DFT results

compound & space group & functional & result \\
\hline
AlSn$_3$Ti$_5$ & P6$_3$/mcm & DFT (r2SCAN) & partial DOS of Ti 3d states at E$_F$ per eV and Ti atom 0.94; partial DOS of Al 3p states at E$_F$ per eV and Al atom 0.23; partial DOS of Sn 5s states at E$_F$ per eV and Sn atom 0.010; partial DOS of Sn 5p states at E$_F$ per eV and Sn atom 0.093 \\
AlAuZr & P-62m & DFT (r2SCAN) & formation energy per atom -0.70 eV/atom \\
AlAuHf$_2$ & Amm2 & DFT (r2SCAN) & ⟨V$_{Bader}$⟩(Hf) 16.7 Å3; ⟨V$_{Bader}$⟩(Au) 27.6 Å3; ⟨V$_{Bader}$⟩(Al) 16.0 Å3 \\
RbCuTiS3 & P21/m & DFT (r2SCAN) & convex hull distance ΔE$_{hull}$ 7 meV per atom; atomisation energy per atom 4.33 eV/atom; ρ 3.72 g/cm3 \\
PdRu$_4$Zr$_5$ & P4/mmm & DFT (r2SCAN) & theoretical E$_g$ 0.00 eV \\
Y2Ni5Cu5 & Pmmm & DFT (r2SCAN) & cell volume per atom 13.8 Å3/atom \\
As$_2$MgNi$_4$ & P4$_2$/mnm & DFT (r2SCAN) & unscreened Drude ħω_p 3.60 eV; lowest of the three principal unscreened plasma energies 3.24 eV; lowest plasmon excitation energy 18.21 eV; −ε$_1$/ε$_2$ at 633 nm 0.25; solar absorptivity of the opaque material 40 %; luminous transmittance T$_{lum}$ for a 10 nm thin film 34 % \\
C$_{16}$H$_{14}$N$_4$O$_4$ & P-1 & r²SCAN+rVV10 & average net Bader charge per C atom 0.34 e; average net Bader charge per H atom 0.11 e; average net Bader charge per O atom -0.83 e; average net Bader charge per N atom -0.90 e \\
La2FeNi3As4 & P-4m2 & DFT (r2SCAN) & shear modulus G 57.5 GPa; Young's modulus of elasticity 148 GPa; ν 0.29; ρ 7.77 g/cm3; bulk modulus of elasticity 115 GPa; universal anisotropy index (5G_V/G$_R$ + K$_V$/K$_R$ − 6) 0.23 \\
C$_{20}$H$_{14}$F$_4$I$_2$N$_2$O$_4$ & P-1 & r²SCAN+rVV10 & convex hull distance ΔE$_{hull}$ 341 meV per atom; atomisation energy per atom 4.96 eV/atom; ρ 2.15 g/cm3; E$_{form}$ (SOC) -0.304 eV/atom \\
BaCaGe & Pnma & DFT (r2SCAN) & first-neighbor distance r(Ca–Ge) 3.10 Å; first-neighbor distance r(Ba–Ge) 3.39 Å \\
AmK$_5$O$_6$ & C2/m & r²SCAN shifted to the HSE06 gap & refractive index n for 589 nm light polarised normal to (001) 2.02; refractive index n along [010] at λ = 589 nm 2.13; refractive index n along [100] at λ = 589 nm 2.16 \\
Ca2LaZn2Ge2 & R-3m & r²SCAN+rVV10 & second-order elastic constant C$_{11}$ 131 GPa; second-order elastic constant C$_{12}$ 26.6 GPa; second-order elastic constant C$_{13}$ 16.0 GPa; second-order elastic constant C$_{33}$ 62.5 GPa; second-order elastic constant C$_{44}$ 15.1 GPa; second-order elastic constant C$_{14}$ 4.5 GPa \\
Bi$_2$La$_4$N & P2$_1$/m & r²SCAN+rVV10 & DOS at E$_F$ with SOC 0.59 per eV per atom \\
Cl$_8$CrK$_5$ & Cmmm & r²SCAN+U+rVV10 & convex hull distance ΔE$_{hull}$ 51 meV per atom; ρ 1.93 g/cm3 \\
AuSr$_2$ & Pnma & DFT (r2SCAN) & spectral reflectance R(λ) at 450 nm 56 %; spectral reflectance R(λ) at 550 nm 69 %; spectral reflectance R(λ) at 633 nm 65 %; spectral reflectance R(λ) at 650 nm 65 % \\
CaNp$_3$O$_{12}$Rb$_4$ & Im-3m & r²SCAN+U & first-neighbor distance r(Np–O) 1.93 Å; first-neighbor distance r(Ca–O) 2.38 Å; first-neighbor distance r(Rb–O) 3.05 Å \\
NaFeAlH6 & P312 & DFT (r2SCAN) & electron DOS effective mass 1.8 m_0; N$_c$ at 300 K 6e+19 cm⁻³; energy offset of the second conduction band from the first 1.22 eV; hole mass 9.4 m_0; density of states effective mass of holes 14 m_0; valence band effective density of states N$_v$ at 300 K 1.3e+21 cm⁻³ \\
NaSn & I41/acd & DFT (r2SCAN) & electron DOS effective mass 1.6 m_0; N$_c$ at 300 K 5.1e+19 cm⁻³; energy offset of the second conduction band from the first 0.00 eV; hole mass 0.26 m_0; density of states effective mass of holes 0.40 m_0; valence band effective density of states N$_v$ at 300 K 6.2e+18 cm⁻³ \\
GePt$_8$Si$_2$ & C2/m & DFT (r2SCAN) & second-order elastic constant C$_{44}$ 41.1 GPa; second-order elastic constant C$_{55}$ 67.2 GPa; second-order elastic constant C$_{66}$ 96.2 GPa; second-order elastic constant C$_{15}$ -8.3 GPa; second-order elastic constant C$_{25}$ -22.8 GPa; second-order elastic constant C$_{35}$ 44.5 GPa \\
Mo$_2$Zr & P6$_3$/mmc & DFT (r2SCAN) & ⟨V$_{Bader}$⟩(Zr) 14.9 Å3; ⟨V$_{Bader}$⟩(Mo) 20.0 Å3 \\
Cs6CmS4 & P63mc & r²SCAN+rVV10 & largest local spin moment inside an integration sphere 6.63 μ_B; mean spin-splitting energy over the uppermost 1 eV of the occupied bands 0.000 eV; mean spin-splitting energy over the first 1 eV of the unoccupied bands 0.008 eV; altermagnetic stabilisation energy, min E$_{other}$ − min E$_{AM}$ 6.0 meV per magnetic atom \\
Tl2UI4Br2 & C2/m & r²SCAN+U & electron DOS effective mass 3.8 m_0; N$_c$ at 300 K 1.8e+20 cm⁻³; gap to the next-higher conduction band in the same spin channel 0.04 eV; exchange splitting between the conduction band minima of the two spin channels 1.05 eV; hole mass 3.3 m_0; density of states effective mass of holes 2.9 m_0 \\
Al$_3$BaZn & I4mm & DFT (r2SCAN) & bare plasma frequency ω$_{pl}$ 4.50 eV; root-mean-square Fermi velocity 7.21 ×10⁵ m/s; product of electrical resistivity ρ and carrier mean free path λ 18.7 ×10⁻¹⁶ Ω m²; minimum plasma frequency 3.47 eV; largest principal plasma frequency 4.94 eV; ρλ along the most favorable axis 16.5 ×10⁻¹⁶ Ω m² \\